crystal  symmetry  case  functional  E_vac − E_CBM [eV]
ordered Cd0.5Zn0.5Se  R3m, #160  (11-20) facet, t_film = 8.4 Å  r2SCAN  4.1
monoclinic GaAlO3  -  (001) facet, t_film = 22.2 Å  PBE  4.7